Computed values

| Formula | Symmetry | System | Method | Volume [Å³ per atom] |
|---|---|---|---|---|
| InGaScSb3 | I4mm | - | MACE-MPA-0 (machine-learned potential) | 27.5 |
| C3Si2 | R3m | - | MACE-MPA-0 (machine-learned potential) | 9.8 |
| Ti₂PbCN₂ | P3m1, trigonal | - | PBE | 12.8 |
| ordered MoSe₀.₂₅Te₁.₇₅ | P3m1, trigonal | +1% axial strain in the [11̄00] direction | LDA | 24.2 |